DFT results

| Compound | System | Method | Remark | +2/+1 transition energy with respect to the valence-band top of monoclinic HfO2 [eV] | +1/0 transition energy with respect to the valence-band top of monoclinic HfO2 [eV] | 0/-1 transition energy with respect to the valence-band top of monoclinic HfO2 [eV] |
|---|---|---|---|---|---|---|
| W on Hf's site near the interface of monoclinic HfO2(001) on amorphous SiO2 | 1.1 Å into the monoclinic HfO2 from interface 2, at a site bonded to 7 O | r2SCAN | one site in one model; the same calculation in HSE06 missed its lab check | 2.48 | 3.08 | 4.41 |